Simulation summary

| formula | system | method | remark | C–H bond length [angstrom] | C–O bond length [angstrom] | C-C bond distance [angstrom] | height above the topmost non-hydrogen atom of the adsorbate-free surface [angstrom] |
|---|---|---|---|---|---|---|---|
| amorphous SiO₂ with 4.1 OH groups/nm² | C atom (in C4H11O3Si; bonded to 2 H, O and C; one of 2 alike) of the adsorbed product of the step O-Si(OEt)3* + H2O → O-Si(OH)(OEt)2* + EtOH (earlier: Si(OEt)4 binds at O-H and loses OEt as EtOH), surface concentration Γ = 0.69 nm⁻² | r²SCAN+rVV10 | one small patch, and a learned potential made the glass; the surface is metastable, as it has a lower form; the product may have lower forms | 1.09 | 1.43 | 1.51 | 2.4 |